Simulation summary

HSE06 on r2SCAN+rVV10 geometries gives Mg and Hf co-doped wurtzite AlN (25% and 25% of cation sites, respectively) (zero external stress, single Al24Mg12Hf12N48 SQS cell, concerted ferroelectric switching via layered hexagonal geometry) a calculated energy band gap (at the transition state) of 2.32 eV. HSE06 on r2SCAN+rVV10 geometries predicts that zinc blende Ga0.75Sc0.25N doped with 16.7% B on the cation sites (σ = 0, single SQS configuration, Ga28Sc12B8N48) (remark: this method missed its lab check) has a calculated energy band gap (counting any defect levels) of 2.55 eV. HSE06 on r2SCAN+rVV10 geometries gives Sc,Ta-codoped polar orthorhombic HfO2 (Pca2₁) with 3.12% Sc and 3.12% Ta on the cation sites (zero stress, one Hf30ScTaO64 SQS supercell, best unconstrained minimum-energy path found for switching 32 f.u.) a calculated energy band gap (at the transition state) of 5.45 eV. HSE06 on r2SCAN+rVV10 geometries gives antipolar orthorhombic (Pbca) ZrO2 doped with 6.25 cat.% In, charge-compensated by oxygen vacancies on 1.56% of the O sites (σ = 0, single SQS configuration, Zr30In2O63) (remark: not checked against measurements) a calculated energy band gap (counting any defect levels) of 4.94 eV. DD-PBE0 on r2SCAN+rVV10 geometries predicts that rutile TiO2 codoped with 1 Sc_Ti and 1 Ta_Ti per 16 f.u. (lowest arrangement found, stress-free, space group Fmm2) (remark: not checked against measurements; its symmetry isn't settled) has a calculated energy band gap of 3.09 eV. HSE06 predicts that wurtzite GaN in which Be replaces 12.5% of the cations and 4.17% of the N sites are left vacant for charge compensation (σ = 0, single SQS configuration, Ga42Be6N46) (remark: this method missed its lab check) has a calculated energy band gap (counting any defect levels) of 2.45 eV. HSE06 on r2SCAN+rVV10 geometries gives wz-ZnO with a cation-site Be concentration of 16.7% (σ = 0, single SQS configuration, Zn40Be8O48) (remark: this method missed its lab check) a calculated energy band gap (counting any defect levels) of 3.10 eV. HSE06 on r2SCAN+rVV10 geometries predicts that polar orthorhombic (Pca21) Hf0.5Zr0.5O2 with La on 6.25% of the cation sites and Ta on 6.25% of the cation sites (stress-free, one quasi-random Hf14Zr14La2Ta2O64 cell, uniform polarization reversal through the tetragonal structure) has a calculated energy band gap (at the transition state) of 5.44 eV. HSE06 gives yttrium-doped HfO2, monoclinic P21/c polymorph, 18.8% cation-site substitution, 4.69% of O sites vacant as compensation (σ = 0, single SQS configuration, Hf26Y6O61) (remark: not checked against measurements) a calculated energy band gap (counting any defect levels) of 5.39 eV. HSE06 on r2SCAN+rVV10 geometries gives polar orthorhombic (Pca21) ZrO2 with Ti on 12.5% of the cation sites ((111) film at +2% biaxial strain, one quasi-random Zr28Ti4O64 cell) (remark: not checked against measurements; the polar phase is strongly distorted) a calculated energy band gap (counting any defect levels) of 4.77 eV. r2SCAN+rVV10 predicts that tetragonal (P42/nmc) HfO2 with La on 12.5% of the cation sites and compensating vacancies on 3.12% of the O sites, with the dopants clustered on neighbouring sites (no applied stress or strain, modeled with a Hf28La4O62 cell) (remark: not checked against measurements; the tetragonal cell is distorted, and is tetragonal only on average) has a calculated energy band gap (counting any defect levels) of 4.53 eV. r2SCAN+rVV10 predicts that antipolar orthorhombic (Pbca) HfO2 doped with 6.25 cat.% Al, charge-compensated by oxygen vacancies on 1.56% of the O sites (coherent with the (111) plane of the polar phase at -1% biaxial strain, in its own most stable orientation, one SQS supercell (Hf30Al2O63)) (remark: not checked against measurements) has a calculated energy band gap (counting any defect levels) of 4.14 eV. HSE06 on r2SCAN+rVV10 geometries predicts that polar orthorhombic (Pca21) ZrO2 with Ce on 6.25% of the cation sites ((001) film at -3% biaxial strain, one quasi-random Zr30Ce2O64 cell) (remark: not checked against measurements) has a calculated energy band gap (counting any defect levels) of 4.16 eV. HSE06 on r2SCAN+rVV10 geometries gives La,F-codoped polar orthorhombic Hf0.5Zr0.5O2 (Pca2₁) with La on 6.25% of cation sites and F on 3.12% of anion sites (zero stress, one Hf15Zr15La2O62F2 SQS supercell, coherent switching, oxygen moving across the cation planes, Pbcm pathway) a calculated energy band gap (at the transition state) of 5.53 eV. r2SCAN predicts that polar orthorhombic (Pca21) HfO2 with uncompensated vacancies on 3.12% of the O sites (clamped to the polar phase's (001) plane at 0% biaxial strain, in its own lowest orientation, Hf32O62 cell) (remark: not checked against measurements) has a calculated energy band gap (counting any defect levels) of 1.58 eV. HSE06 on r2SCAN+rVV10 geometries predicts that Hf0.5Zr0.5O2:Lu,Ta (6.25 and 6.25 cat%, respectively) in the monoclinic P21/c phase (σ = 0, single SQS configuration, Hf14Zr14Lu2Ta2O64) (remark: not checked against measurements) has a calculated energy band gap (counting any defect levels) of 5.14 eV. HSE06 on r2SCAN+rVV10 geometries gives polar orthorhombic (Pca21) HfO2 with Ce on 6.25% of the cation sites, with the dopants filling adjacent cation planes in turn, normal to the polar phase's c axis (stress-free, Hf30Ce2O64 cell, uniform polarization reversal with the polar and spacer layers swapping roles) (remark: another path to the same state is lower) a calculated energy band gap (at the transition state) of 4.17 eV. HSE06 on r2SCAN+rVV10 geometries gives polar orthorhombic (Pca21) HfO2 with uncompensated vacancies on 1.56% of the O sites ((001) film at -2% biaxial strain, Hf32O63 cell, uniform polarization reversal with oxygen crossing the cation planes, through Pbcm) a calculated energy band gap (at the transition state) of 3.18 eV. HSE06 on r2SCAN+rVV10 geometries predicts that polar orthorhombic (Pca21) ZrO2 with Sc on 6.25% of the cation sites and compensating vacancies on 1.56% of the O sites ((001) film at -3% biaxial strain, one quasi-random Zr30Sc2O63 cell, lowest unconstrained path found for polarization reversal in 32 formula units) has a calculated energy band gap (at the transition state) of 5.02 eV. HSE06 on r2SCAN+rVV10 geometries predicts that HfO2, tetragonal, S.G. P42/nmc, cation sites 6.25% Ca and 6.25% Mo (σ = 0, single SQS configuration, Hf28Ca2Mo2O64) (remark: not checked against measurements; the tetragonal cell is distorted, and is tetragonal only on average) has a calculated energy band gap (counting any defect levels) of 3.51 eV. HSE06 on r2SCAN+rVV10 geometries gives Mg and Zr co-doped wurtzite GaN (12.5% and 12.5% of cation sites, respectively) (zero external stress, single Ga36Mg6Zr6N48 SQS cell, concerted ferroelectric switching via layered hexagonal geometry) a calculated energy band gap (at the transition state) of 2.51 eV. HSE06 on r2SCAN+rVV10 geometries gives polar orthorhombic (Pca21) ZrO2 with Ca on 3.12% of the cation sites and compensating vacancies on 1.56% of the O sites ((111) film with ε_xx = ε_yy = +2% in the film plane, one Zr31CaO63 SQS supercell, all polar units switched together via the tetragonal phase) a calculated energy band gap (at the transition state) of 5.36 eV. HSE06 on r2SCAN+rVV10 geometries predicts that Ga,Nb-codoped polar orthorhombic HfO2 (Pca2₁) with 12.5% Ga and 12.5% Nb on the cation sites (σ = 0, Hf24Ga4Nb4O64 SQS (one configuration), homogeneous P reversal through P4_2/nmc) (remark: the tetragonal structure is distorted) has a calculated energy band gap (at the transition state) of 4.67 eV. HSE06 on r2SCAN+rVV10 geometries predicts that polar orthorhombic (Pca21) ZrO2 ((011) film at -3% biaxial strain) (remark: not checked against measurements) has a calculated energy band gap of 5.56 eV. PBEsol gives Ce:Hf0.25Zr0.75O2 in the antipolar Pbca phase, 6.25 cation% Ce (σ = 0, single SQS configuration, Zr23Hf7Ce2O64) (remark: not checked against measurements) a calculated energy band gap (counting any defect levels) of 2.24 eV. PBEsol gives ZrO2, tetragonal, S.G. P42/nmc, cation sites 6.25% Sr and 6.25% Mo (σ = 0, single SQS configuration, Zr28Sr2Mo2O64) (remark: not checked against measurements) a calculated energy band gap (counting any defect levels) of 2.26 eV. HSE06 on r2SCAN+rVV10 geometries predicts that Sr3Ti2O7 (Ruddlesden-Popper) ((001) film at +2% biaxial strain, space group Fmm2) (remark: not checked against measurements; functionals give different space groups) has a calculated energy band gap of 3.55 eV. HSE06 on r2SCAN+rVV10 geometries predicts that zinc blende Zn0.67Mg0.33O with Sr on 8.33% of the cation sites (stress-free, one quasi-random Zn28Mg16Sr4O48 cell) (remark: this method missed its lab check) has a calculated energy band gap (counting any defect levels) of 3.31 eV. HSE06 on r2SCAN+rVV10 geometries gives monoclinic (P21/c) HfO2 with Ti on 6.25% of the cation sites (clamped to the polar phase's (111) plane at +3% biaxial strain, in its own lowest orientation, one quasi-random Hf30Ti2O64 cell) (remark: not checked against measurements) a calculated energy band gap (counting any defect levels) of 4.80 eV. PBEsol predicts that perovskite SrTiO3 with 1 Ba for Sr in 4 formula units ((001) film clamped to the lattice of SrVO3, space group Cmm2) (remark: not checked against measurements; for one orientation of the dopants) has a calculated energy band gap of 2.06 eV. LDA gives an NbOI2-type monolayer of NbOCl2 (at -4% biaxial strain, relaxed from a polar start) (remark: not checked against measurements; it has no polar well) a calculated energy band gap of 0.52 eV. r2SCAN predicts that layered hexagonal (held flat) GaN with Mg on 16.7% of the cation sites and Hf on 16.7% of the cation sites (stress-free, one quasi-random Ga32Mg8Hf8N48 cell) (remark: the same calculation in HSE06 missed its lab check) has a calculated energy band gap (counting any defect levels) of 1.81 eV.